Task: estimate the r2SCAN+U result for Mo5O12 [P213].
Answer: largest atomic moment 1.65 μB, magnetisation 0.00 T and lead of parallel spins over the best other order -15 meV per magnetic atom

Task: estimate the r²SCAN result for Pr2Ni15 [R-3m] (remark: 4f moments left out).
Answer: largest atomic moment 0.66 μB, magnetisation 0.37 T, size of the spin polarisation at Fermi level 65 % and lead of parallel spins over the best other order 13 meV per magnetic atom

Q: What does r²SCAN give for SnZnRhMn [I-4m2, no. 119] (remark: the magnetic order is undecided)?
A: The largest atomic moment is 3.91 μB, the magnetisation is 0.75 T and the size of the spin polarisation at Fermi level is 42 %.

Q: What does r2SCAN+U give for CaMnO3 [R-3c]?
A: The largest atomic moment is 2.52 μB, the magnetisation is 0.00 T and the lead of parallel spins over the best other order is -33 meV per magnetic atom.
In experiments on CaMnO3 (orthorhombic perovskite, Pnma), the ordered moment is 2.75 μB (for Mn).

Q: What does r²SCAN give for YGe2VTe6 [Fdd2, no. 43]?
A: The largest atomic moment is 1.97 μB, the magnetisation is 0.00 T, the size of the spin polarisation at Fermi level is 0.00 % and the lead of parallel spins over the best other order is -6 meV per magnetic atom.

Q: What does r²SCAN give for NaNiSi2O6 [C2/c]?
A: The largest atomic moment is 0.94 μB and the magnetisation is 0.11 T.

Task: estimate the r2SCAN+U result for Cu2Mn3(AsO4)3 [C2/c] (remark: the magnetic order is undecided).
Answer: largest atomic moment 4.27 μB, magnetisation 0.64 T and lead of parallel spins over the best other order -48 meV per magnetic atom

Q: What does HSE give for Sr2MoH6 [R-3m] (remark: the magnetic order is undecided)?
A: The largest atomic moment is 0.76 μB, the magnetisation is 0.20 T and the lead of parallel spins over the best other order is 0.0 meV per magnetic atom.

Q: What does r²SCAN give for Al19Cu6S32 [Cm, no. 8] (remark: the magnetic order is undecided)?
A: The largest atomic moment is 0.13 μB, the magnetisation is 0.01 T and the size of the spin polarisation at Fermi level is 79 %.

Task: estimate the r²SCAN result for Al3In11GdNaF24 [Cmmm, no. 65] (remark: the magnetic order is undecided).
Answer: largest atomic moment 6.88 μB and magnetisation 0.12 T

Q: What does r2SCAN+rVV10 give for In2Sr2Ba2N [I4_1/amd, no. 141] (remark: the magnetic order is undecided)?
A: The largest atomic moment is 0.09 μB, the magnetisation is 0.04 T and the size of the spin polarisation at Fermi level is 62 %.

Task: estimate the r²SCAN result for Hf13Eu4N21 [P3, no. 143] (remark: the magnetic order is undecided).
Answer: largest atomic moment 6.30 μB, magnetisation 0.55 T, size of the spin polarisation at Fermi level 100 % and lead of parallel spins over the best other order 3 meV per magnetic atom

Task: estimate the r2SCAN+U result for W8AlY7O32 [Fmm2, no. 42] (remark: the magnetic order is undecided).
Answer: largest atomic moment 0.44 μB, magnetisation 0.16 T and lead of parallel spins over the best other order 0.0 meV per magnetic atom

Q: What does HSE give for Ni7MgGe4O16 [R-3m, no. 166] (remark: the magnetic order is undecided)?
A: The largest atomic moment is 1.72 μB, the magnetisation is 0.08 T and the lead of parallel spins over the best other order is -3 meV per magnetic atom.

Task: estimate the r²SCAN result for Sc2Se [P4/nmm, no. 129] (remark: the magnetic order is undecided).
Answer: largest atomic moment 0.44 μB, magnetisation 0.00 T, size of the spin polarisation at Fermi level 0.00 % and lead of parallel spins over the best other order -3 meV per magnetic atom

Q: What does r²SCAN give for CaTi6O12 [C2/m]?
A: The largest atomic moment is 0.37 μB and the magnetisation is 0.00 T.